Within r2SCAN meta-GGA, the (112̄6) facet of rhombohedral intermetallic ThNiCu₂ in #166 (non-spin-polarized) is found to have a workfunction of 3.48 eV.

Within r2SCAN meta-GGA, the (100) facet of tetragonal intermetallic Pd₂CuGa in #139 is found to have a workfunction of 4.54 eV.

Within r²SCAN+rVV10, the (011̄5) facet of trigonal sodium bismuth telluride (Na₃Bi₄Te₈) in #164 is found to have a workfunction of 4.67 eV.

The (001) facet of tetragonal zirconium nitride (Zr₂N) in #141 was studied in r2SCAN meta-GGA, where its workfunction equals 3.26 eV.

The (131) facet of orthorhombic intermetallic SrSn₂Bi in #63 was studied in r²SCAN+rVV10, where its workfunction equals 3.73 eV.

Within r2SCAN meta-GGA, the (001) surface of NbFeSn in Pnma is found to have a workfunction of 4.42 eV.

The (001) facet of orthorhombic intermetallic SrIrZn in #63 was studied in r2SCAN meta-GGA, where its workfunction equals 3.20 eV.

The (210) facet of cubic intermetallic HfRe in #221 was studied in r2SCAN meta-GGA, where its workfunction equals 3.99 eV.